Simulation summary

We ran r²SCAN on Rb5AgTe3 (space group P-62m) (at 1 GPa) (remark: doubtful) and found that its hole conductivity effective mass (directional harmonic mean) is 2.027 m0.
We ran r²SCAN on cubic Ba2 O6 Ti1 Zr1 (space group Fm3̄m, cubic) (+3% uniaxial deformation along [001]) and found that its hole conductivity effective mass (directional harmonic mean) is 1.208 m0.
When rhombohedral Cu1 O1 Sb1 Se1 (space group R3m, rhombohedral) is calculated with PBEsol, the hole conductivity effective mass (directional harmonic mean) is 0.435 m0.
When HfZrO4 (space group P-4m2) is calculated with WC (remark: doubtful), the hole conductivity effective mass (directional harmonic mean) is 1.650 m0.
We ran mBJ on orthorhombic S4 Sn1 Sr2 (space group Ama2, orthorhombic) (ε_biax = +1.2% in the (010) plane) and found that its hole conductivity effective mass (directional harmonic mean) is 1.374 m0.
We ran PBEsol on AlB5N6 (space group R3) and found that its hole conductivity effective mass (directional harmonic mean) is 0.753 m0.
We ran rSCAN on monoclinic cesium strontium iodide (space group Cm, monoclinic) (remark: doubtful) and found that its hole conductivity effective mass (directional harmonic mean) is 1.412 m0.
When tetragonal C2 Ge1 Si1 (space group P4̄m2, tetragonal) ((001)-plane biaxial strain: -2.25%, cell clamped out of plane) is calculated with PBE+D3, the hole conductivity effective mass (directional harmonic mean) is 0.432 m0.
We ran PBE on 4H-ZnS (space group P63mc) (+0.5% biaxial strain in the (0001) plane) and found that its hole conductivity effective mass (directional harmonic mean) is 0.411 m0, its strain energy Es is 0.369 meV per atom and its average of the two in-plane principal stresses (tension taken as positive) is 0.572 GPa. Measurements on unstrained ZnS (phase not stated) find a hole mass of 0.59 m_e.
We ran rev-vdW-DF2 on monoclinic Mo1 S5 Se3 W3 (space group Pm, monoclinic) (P = 4 GPa) and found that its hole conductivity effective mass (directional harmonic mean) is 0.691 m0.
When beta-tridymite SiO2 (space group P63/mmc) (+2.4% uniaxial strain along [11-20]) is calculated with LAK (remark: doubtful), the hole conductivity effective mass (directional harmonic mean) is 1.587 m0.
When a freestanding sheet of Br4 Hg1 Zn1 (isotropic in-plane strain of +3.6%) is calculated with LDA, the hole conductivity effective mass (directional harmonic mean) is 0.931 m0.
We ran PBE+D3(BJ) on K2FCl (space group P4/mmm) (remark: doubtful) and found that its hole conductivity effective mass (directional harmonic mean) is 3.915 m0.
We ran RPBE on monoclinic aluminum niobate (space group C2/m, monoclinic) (+0.5% uniaxial deformation along [100]) (remark: doubtful) and found that its hole conductivity effective mass (directional harmonic mean) is 3.193 m0.
When monoclinic Al2 As5 Ga2 In1 (space group Cm, monoclinic) (-2% uniaxial deformation along [010]) is calculated with PBEsol, the hole conductivity effective mass (directional harmonic mean) is 0.094 m0, the strain energy Es is 3.103 meV per atom and the stress along the uniaxial loading direction (positive for tension) is -2.048 GPa.
When monoclinic sodium bismuthate (space group C2/m, monoclinic) is calculated with r²SCAN (remark: doubtful), the hole conductivity effective mass (directional harmonic mean) is 4.581 m0.
We ran PBE+U on cubic Ge2 O6 Ti1 Zr1 (space group Fm3̄m, cubic) (remark: doubtful) and found that its hole conductivity effective mass (directional harmonic mean) is 1.624 m0.
When tetragonal lithium indium selenide (space group P4̄m2, tetragonal) is calculated with optB88-vdW, the hole conductivity effective mass (directional harmonic mean) is 0.388 m0, the Voigt–Reuss–Hill shear modulus is 14.67 GPa, the isotropic Young's modulus in the Voigt–Reuss–Hill (VRH) scheme is 38.61 GPa, the c11 is 67.59 GPa and the c12 is 16.04 GPa.
We ran optB86b-vdW on TiSnS4 (space group P-3m1) and found that its hole conductivity effective mass (directional harmonic mean) is 0.729 m0.
When trigonal Cd3 S2 Se1 (space group P31m, trigonal) is calculated with r²SCAN, the hole conductivity effective mass (directional harmonic mean) is 0.354 m0.
We ran r2SCAN+D3(BJ) on rhombohedral arsenic triiodide (space group R3̄, rhombohedral) (P = 1 GPa) (remark: doubtful) and found that its hole conductivity effective mass (directional harmonic mean) is 0.904 m0.
We ran PBE on trigonal Ge1 Hf1 O6 Zr1 (space group P3m1, trigonal) and found that its hole conductivity effective mass (directional harmonic mean) is 0.998 m0.
When monoclinic Mg1 O7 Zn6 (space group C2/m, monoclinic) (+1.2% uniaxial deformation along [010]) is calculated with r²SCAN (remark: doubtful), the hole conductivity effective mass (directional harmonic mean) is 1.051 m0.
When marcasite-type RuAs2 (space group Pnnm) (+1.5% uniaxial strain along [010], other dimensions held) is calculated with PBE+SOC (remark: doubtful), the hole conductivity effective mass (directional harmonic mean) is 0.290 m0.
When rhombohedral Al1 Bi3 O6 (space group R3, rhombohedral) is calculated with WC (remark: doubtful), the hole conductivity effective mass (directional harmonic mean) is 1.696 m0.
When RbAgAu6S4 (space group Cm) (-1% uniaxial strain along [010]) is calculated with PBE, the hole conductivity effective mass (directional harmonic mean) is 2.007 m0, the strain energy Es is 1.344 meV per atom and the stress along the uniaxial loading direction (positive for tension) is -1.494 GPa.
We ran PBE on trigonal Ga3 In1 N4 (space group P3m1, trigonal) (-0.8% uniaxial deformation along [0001]) and found that its hole conductivity effective mass (directional harmonic mean) is 0.446 m0, its strain energy Es is 0.774 meV per atom and its stress along the uniaxial loading direction (positive for tension) is -2.307 GPa.
When trigonal Ca3 Cl8 Sn1 (space group P3m1, trigonal) is calculated with LDA, the hole conductivity effective mass (directional harmonic mean) is 4.089 m0, the Voigt–Reuss–Hill shear modulus is 10.89 GPa, the isotropic Young's modulus in the Voigt–Reuss–Hill (VRH) scheme is 28.28 GPa, the c11 is 48.67 GPa and the c12 is 18.60 GPa.
We ran PBEsol on a sheet of W3S4Se2 and found that its hole conductivity effective mass (directional harmonic mean) is 0.440 m0.
We ran PBE on CdMgC2S6 (space group R-3) (+1% biaxial strain in the (0001) plane) and found that its hole conductivity effective mass (directional harmonic mean) is 1.167 m0, its strain energy Es is 1.154 meV per atom and its average of the two in-plane principal stresses (tension taken as positive) is 0.967 GPa.
When monoclinic Ge1 N4 Si2 (space group P2₁/m, monoclinic) (applied [100]–[010] shear of +1.2%) is calculated with r²SCAN, the hole conductivity effective mass (directional harmonic mean) is 1.121 m0, the strain energy Es is 0.451 meV per atom and the σ_shear is 1.047 GPa.
When tetragonal Al1 In1 N2 (space group P4/mmm, tetragonal) is calculated with PBE, the hole conductivity effective mass (directional harmonic mean) is 0.429 m0.